Computed values

[r2SCAN] Sr3Pt3P8 (I-43m): crystal density = 6.23 g/cm3, energy above the lowest-energy combination of other phases = 72 meV per atom, E_coh = 4.47 eV atom⁻¹, density of states at the Fermi energy = 0.27 per eV per atom
[r2SCAN] NaSrAlTiO5 (C2): crystal density = 4.00 g/cm3, energy above the lowest-energy combination of other phases = 83 meV per atom, E_coh = 5.90 eV atom⁻¹
[r2SCAN] Cu3In9Se14 (P1): crystal density = 5.30 g/cm3, energy above the lowest-energy combination of other phases = 21 meV per atom, E_coh = 3.25 eV atom⁻¹
[r2SCAN] CaCu9Zn4 (I4/mcm): crystal density = 7.43 g/cm3, energy above the lowest-energy combination of other phases = 14 meV per atom, E_coh = 3.19 eV atom⁻¹, density of states at the Fermi energy = 0.33 per eV per atom